Simulation summary

* AlP in P63mc, no. 186, on the lattice of AlAs: PBEsol mean nearest-neighbor separation 2.455 angstrom, mean distance between the phosphorus site and the 4 closest atoms 2.459 angstrom
* In5AlN4P2 in Cm, no. 8, +3.6% uniaxial strain along [100], other dimensions held: PBE mean nearest-neighbor separation 2.193 angstrom, smallest first-neighbour distance of aluminum 1.902 angstrom, maximum first-shell Al–neighbour separation r_max 2.058 angstrom
* Zn3Al2Ge3N8 in Cmm2, no. 35, +2.25% biaxial strain in the (001) plane, other dimensions held: PBEsol mean nearest-neighbor separation 1.884 angstrom, smallest first-neighbour distance of aluminum 1.818 angstrom, maximum first-shell Al–neighbour separation r_max 2.035 angstrom
* Ti3VB4 in Pm, no. 6, +3% biaxial strain in the (001) plane, other dimensions held: PBE mean nearest-neighbor separation 2.092 angstrom, smallest first-neighbour distance of vanadium 2.306 angstrom, maximum first-shell V–neighbour separation r_max 2.337 angstrom
* MoSiC2 in P3m1, no. 156, +3% uniaxial strain along [0001], other dimensions held: r²SCAN mean nearest-neighbor separation 1.953 angstrom, smallest first-neighbour distance of molybdenum 2.038 angstrom, maximum first-shell Mo–neighbour separation r_max 2.167 angstrom
* Ga2PSb in P-4m2, on the lattice of In2PSb: PBEsol mean nearest-neighbor separation 2.643 angstrom, mean distance between the gallium site and the 4 closest atoms 2.684 angstrom
* B20 CoSi in P213, no. 198, +3% biaxial strain in the (001) plane, other dimensions held: PBE mean nearest-neighbor separation 2.338 angstrom, smallest first-neighbour distance of cobalt 2.338 angstrom, maximum first-shell Co–neighbour separation r_max 2.787 angstrom
* AgCuSe in Cmcm, no. 63, +3.6% shear strain between [001] and [100]: r²SCAN mean nearest-neighbor separation 2.440 angstrom, smallest first-neighbour distance of selenium 2.380 angstrom, maximum first-shell Se–neighbour separation r_max 2.560 angstrom
* W3Mo2 in Fmmm, -3% biaxial strain in the (001) plane, other dimensions held: PBEsol mean nearest-neighbor separation 2.644 angstrom, smallest first-neighbour distance of molybdenum 2.644 angstrom, maximum first-shell Mo–neighbour separation r_max 2.694 angstrom
* Sn2SSe3 in P-3m1, no. 164, +1% biaxial strain in the (0001) plane, other dimensions held: r2SCAN+D3(BJ) mean nearest-neighbor separation 2.681 angstrom, smallest first-neighbour distance of sulfur 2.621 angstrom, maximum first-shell S–neighbour separation r_max 2.621 angstrom
* Ga2TeSe in P63mc, no. 186, +3% biaxial strain in the (0001) plane, other dimensions held: PBE+D3(BJ) mean nearest-neighbor separation 2.539 angstrom, smallest first-neighbour distance of selenium 2.567 angstrom, maximum first-shell Se–neighbour separation r_max 2.567 angstrom
* TiMoN in I-4m2, no. 119, +2% uniaxial strain along [001], other dimensions held: PBEsol mean nearest-neighbor separation 2.068 angstrom, smallest first-neighbour distance of molybdenum 2.061 angstrom, maximum first-shell Mo–neighbour separation r_max 2.102 angstrom
* CrMn5GaGe in Amm2, no. 38, +1.8% shear strain between [001] and [010]: PBEsol (remark: doubtful) mean nearest-neighbor separation 2.437 angstrom, smallest first-neighbour distance of manganese 2.399 angstrom, maximum first-shell Mn–neighbour separation r_max 2.699 angstrom
* K2Se in Fm-3m, no. 225, on the lattice of K2S: LDA mean nearest-neighbor separation 3.118 angstrom, mean distance between the selenium site and the 8 closest atoms 3.118 angstrom
* TaNb7C8 in Fmm2, no. 42, on the lattice of TaNb7N8: PBEsol mean nearest-neighbor separation 2.214 angstrom, mean distance between the carbon site and the 6 closest atoms 2.216 angstrom
* PtNiSi2 in Pmc21, no. 26, on the lattice of PtPdSi2: PBE mean nearest-neighbor separation 2.397 angstrom, mean distance between the nickel site and the 10 closest atoms 2.644 angstrom